Computed values

formula & space group & functional & remark & result \\
\hline
Mn5GeSi2 & #38 & DFT (r2SCAN) & - & minimum Mn–Mn interatomic distance 2.41 Å; Mn–Si nearest-neighbor distance 2.42 Å; Mn–Ge nearest-neighbor distance 2.45 Å \\
Rb2HfBr4Cl2 & #12 & r2SCAN+rVV10 & - & cell volume per atom 31.3 Å³/atom \\
Y5Ni6 & Cmmm & DFT (r2SCAN) & - & energy width ΔE of the hyperbolic window 0.00 eV; absorptive part ε_2 of the interband dielectric function averaged from 800 to 2500 nm 35 \\
YAl2Ge & P4/mmm & DFT (r2SCAN) & - & average volume of yttrium atoms by Bader partitioning 15.2 Å3; average volume of aluminum atoms by Bader partitioning 19.0 Å3; average volume of germanium atoms by Bader partitioning 24.4 Å3 \\
LaPd4As2 & #136 & DFT (r2SCAN) & - & As 4s orbital occupancy per atom 1.5; barycentre of the filled part of the As 4s band referenced to the Fermi energy -11.64 eV; As 4p orbital occupancy per atom 3.5; barycentre of the filled part of the As 4p band referenced to the Fermi energy -3.94 eV \\
Ag6Al5 & #8 & DFT (r2SCAN) & - & Ag 4d partial density of states at the Fermi level per eV per Ag atom 0.060; Al 3p partial density of states at the Fermi level per eV per Al atom 0.32 \\
Ba4Cu3O6Se & #229 & DFT (r2SCAN) & - & Pugh ratio (K/G) 1.95; longitudinal wave speed c_L 5.11 km s⁻¹; shear-wave speed c_s 2.82 km s⁻¹; average elastic wave velocity v_m 3.15 km s⁻¹; Debye temperature T_D 362 K; amorphous limit of the lattice thermal conductivity 0.90 W/mK \\
C7H7NO5 & #14 & r2SCAN+rVV10 shifted to the HSE06 gap & - & n(0) 1.66; ion-clamped dielectric constant 2.75; refractive index n (λ = 589 nm) 1.68; Δn (long-wavelength limit) 0.133; Δn at 589 nm 0.136; V-number 36 \\
PrCuAl3 & #107 & DFT (r2SCAN) & metallic, and in good metals electrons carry most of the heat & Pugh ratio (K/G) 1.52; longitudinal wave speed c_L 5.82 km s⁻¹; shear-wave speed c_s 3.45 km s⁻¹; average elastic wave velocity v_m 3.82 km s⁻¹; Debye temperature T_D 425 K; amorphous limit of the lattice thermal conductivity 0.99 W/mK \\
C9H8Br2O3 & P21 & r2SCAN+rVV10 & - & DOS effective mass m_d* of the conduction band 4.5 m₀; effective density of states in the conduction band at room temperature 2.4e+20 per cm³; gap to the next-higher conduction band 0.42 eV; effective mass (holes) 4.2 m₀; hole DOS effective mass 4.2 m₀; effective density of states for holes at room temperature 2.2e+20 per cm³ \\
LiCl2 & #2 & hybrid DFT (HSE06) & - & calculated VBM–CBM gap 4.15 eV \\
Cs2YNpS4 & #10 & r2SCAN+rVV10 & - & electron effective mass at 9° from the a axis 0.46 m₀; m_e* along b 0.48 m₀; electron m* at 9° relative to the a–b plane normal 0.62 m₀ \\
Cs2RbOCl & #63 & r2SCAN+rVV10 & - & average volume of cesium atoms by Bader partitioning 38.3 Å3; average volume of rubidium atoms by Bader partitioning 29.3 Å3; average volume of oxygen atoms by Bader partitioning 20.7 Å3; average volume of chlorine atoms by Bader partitioning 35.6 Å3 \\
Bi3CrO7 & #20 & r2SCAN+U & - & O 2p orbital occupancy per atom 4.9; centroid of the occupied O 2p PDOS (E_VBM = 0) -3.25 eV \\
iron(III) oxyfluoride (FeOF) & #4 & r2SCAN+U & - & m_e* along c 4.0 m₀; electron effective mass along [100] 30 m₀; m_e* along b 35 m₀ \\
Fe2PuCl8 & #12 & r2SCAN+U+rVV10 & - & m_h* (∥ c) 8.4 m₀; b-axis hole effective mass 29 m₀ \\
Sr5PbO6 & C2/m & r2SCAN shifted to the HSE06 gap with spin–orbit coupling & - & n(0) 2.05; ion-clamped dielectric constant 4.20; refractive index n (λ = 589 nm) 2.13; Δn (long-wavelength limit) 0.003; Δn at 589 nm 0.005; V-number 17 \\
Ag7Zn5 & #12 & DFT (r2SCAN) & - & interband contribution to ε_2 at 3 eV 6.5; interband contribution to ε_2 at 5 eV 3.3 \\
Rb2PuI6 & #2 & r2SCAN+rVV10 & - & centroid of the occupied I 5p PDOS (E_VBM = 0) -1.33 eV \\
RbAuI2Br6 & #2 & r2SCAN+rVV10 & - & energy above the convex hull 55 meV per atom; cohesion energy 2.13 eV per atom; D_calc 4.57 g/cm^3; formation energy E_f calculated with spin–orbit coupling (SOC) -0.488 eV per atom \\
Rb2UPo3 & #12 & r2SCAN+rVV10 & - & largest sphere-integrated spin magnetisation 2.38 μB \\
InSnSeI & #156 & hybrid DFT (HSE06) & - & calculated smallest direct band-gap energy E_g,dir 0.93 eV; bandgap calculated with spin–orbit coupling (SOC) 0.00 eV \\
Ba6Mn5O16 & #64 & r2SCAN+U shifted to the HSE06 gap & - & direct absorption onset at α = 1 μm⁻¹ 3.74 eV; calculated blueshift of the absorption onset from the bandgap 0.03 eV; direct absorption onset at α = 10 μm⁻¹ 4.08 eV; α_direct at λ = 589 nm 0.00 per μm; ideal solar cell efficiency for a 0.5 μm thick absorber with direct absorption only 0.5 % \\
potassium chlorite (KClO2) & #63 & DFT (r2SCAN) & - & calculated smallest direct band-gap energy E_g,dir 3.38 eV \\
K3NpO4(OH)2 & Pccn & DFT (r2SCAN) & - & Pugh ratio (K/G) 1.92; longitudinal wave speed c_L 3.80 km s⁻¹; shear-wave speed c_s 2.11 km s⁻¹; average elastic wave velocity v_m 2.35 km s⁻¹; Debye temperature T_D 284 K; amorphous limit of the lattice thermal conductivity 0.73 W/mK \\
NiMn5O4(BO3)2 & #26 & r2SCAN+U & - & m_e* along b 1.4 m₀; electron effective mass along [100] 9.0 m₀ \\
Ag2SbO4 & #91 & DFT (r2SCAN) & - & average volume of silver atoms by Bader partitioning 18.6 Å3; average volume of antimony atoms by Bader partitioning 9.2 Å3; average volume of oxygen atoms by Bader partitioning 13.0 Å3 \\
RbK2CoO4 & I-42m & r2SCAN+U & - & formation energy -1.30 eV per atom \\
Mg4Au5Sb & #123 & DFT (r2SCAN) & - & Drude plasma frequency 6.26 eV; RMS Fermi velocity 10.2 ×10⁵ m/s; ρλ 13.4 ×10⁻¹⁶ Ω m²; smallest intraband plasma frequency 4.99 eV; largest intraband plasma frequency 6.80 eV; ρ_0λ along the best axis 11.5 ×10⁻¹⁶ Ω m² \\
Sc6Rh2Ga & #71 & DFT (r2SCAN) & - & real relative permittivity (n² − k²) at 633 nm -2.3; imaginary permittivity ε″ at 633 nm 19 \\
Rh2AuAl3 & P4/mmm & DFT (r2SCAN) & - & real relative permittivity (n² − k²) at 633 nm -8.0; imaginary permittivity ε″ at 633 nm 9.3 \\
CaNbN2 & R-3m & DFT (r2SCAN) & - & interband contribution to ε_2 at 3 eV 7.2; interband contribution to ε_2 at 5 eV 5.1 \\